{"compound": "bcc iron", "system": "uniaxially strained by +2.25% along [110], zero transverse strain", "method": "PET-OMat-S (machine-learned potential)", "E(ε) − E(0) [meV/atom]": 4.272, "stress along the uniaxial loading direction (positive for tension) [GPa]": 5.229}
{"compound": "ordered PtCoSi0.5Ge1.5", "space_group": "Pm, monoclinic", "method": "DFT (PBEsol)", "lattice constant a [Å]": 5.331, "unit-cell parameter b [Å]": 3.513, "cell parameter along the c axis [Å]": 6.013, "mass density [g/cm3]": 11.12, "⟨dNN⟩ [Å]": 2.345, "angle between the a and c axes of the conventional cell [°]": 90.54}